DFT results

WC-type molybdenum monophosphide, Se_P center, -0.8% equibiaxial strain parallel to (0001), Se doping level 12.5%; PBE; unit-cell parameter a: 3.215 Å; cell parameter along the c axis: 3.237 Å; mean dopant-site bond length (CN = 6): 2.516 Å; change in average atomic volume: 0.899 %
Nb2TaZr2N5 (space group Imm2); PBE; cell volume per atom: 11.3 Å3/atom
MoPt2-type Pt2V(001) surface (space group Immm), 4.2 Å thick layer; PBE; surface energy γ: 2.25 J/m2
PbCdTe2 (space group R3m), Zn substituting for Cd, 1 in 7; PBE+D3(BJ); ΔE_sub: -0.16 eV